DFT results

[DFT (r2SCAN)] hexagonal Sc₂CrCo₃ intermetallic [No. 194]: first-neighbor distance r(Co–Co) = 2.39 angstrom, nearest-neighbour Cr–Co distance = 2.54 angstrom, nearest-neighbour Sc–Co distance = 2.87 angstrom
[r2SCAN+rVV10] SrAgBr6 [P-1]: first-neighbor distance r(Br–Br) = 2.42 angstrom, nearest-neighbour Ag–Br distance = 2.58 angstrom, nearest-neighbour Sr–Br distance = 3.06 angstrom
[r2SCAN+U] monoclinic potassium scandium molybdenum oxide (K₃Sc₂MoO₆) [No. 12]: nearest-neighbour Sc–O distance = 2.14 angstrom, nearest-neighbour Mo–O distance = 2.18 angstrom, nearest-neighbour K–O distance = 2.68 angstrom
[DFT (r2SCAN)] Cd₃Sc₂Ge₃O₁₂ garnet: nearest-neighbour Ge–O distance = 1.76 angstrom, nearest-neighbour Sc–O distance = 2.09 angstrom, nearest-neighbour Cd–O distance = 2.40 angstrom
[r2SCAN+rVV10] triclinic C₁₆H₁₆O₁₄U [No. 2]: nearest-neighbour H–O distance = 0.97 angstrom, nearest-neighbour H–C distance = 1.08 angstrom, nearest-neighbour C–O distance = 1.24 angstrom, first-neighbor distance r(C–C) = 1.38 angstrom, nearest-neighbour U–O distance = 1.79 angstrom
[r2SCAN+U+rVV10] triclinic manganese molybdenum oxide (MnMo₂O₈) [No. 2]: nearest-neighbour Mo–O distance = 1.67 angstrom, nearest-neighbour Mn–O distance = 1.88 angstrom
[DFT (r2SCAN)] Pt2Zn [I4/mmm]: nearest-neighbour Pt–Zn distance = 2.65 angstrom
[DFT (r2SCAN)] tetragonal TiPt₅Al intermetallic [No. 123]: nearest-neighbour Pt–Al distance = 2.52 angstrom, first-neighbor distance r(Pt–Pt) = 2.77 angstrom, nearest-neighbour Ti–Pt distance = 2.77 angstrom
[DFT (r2SCAN)] monoclinic calcium hafnium zirconium nitride (CaHf₂Zr₃N₆) [No. 12]: nearest-neighbour Hf–N distance = 2.22 angstrom, nearest-neighbour Zr–N distance = 2.24 angstrom, nearest-neighbour Ca–N distance = 2.37 angstrom
[r2SCAN+U] monoclinic Ga2 Ge1 Ni1 O6 [No. 15]: nearest-neighbour Ga–O distance = 1.81 angstrom, nearest-neighbour Ge–O distance = 1.85 angstrom, nearest-neighbour Ni–O distance = 2.02 angstrom
[r2SCAN+rVV10] trigonal As2 Se3 [No. 163]: nearest-neighbour As–Se distance = 2.61 angstrom
[r2SCAN+rVV10] monoclinic manganese palladium telluride (MnPdTe₃) [No. 6]: nearest-neighbour Mn–Te distance = 2.64 angstrom, nearest-neighbour Pd–Te distance = 2.65 angstrom